Computed values

When PdAgSn4 (space group P4/mmm) is calculated with HSE06, the ΔEf is -0.2 eV per atom. We ran HSE06 on ordered KTe0.75Se0.25 (space group #6) and found that its calculated Eg is 1.5 eV.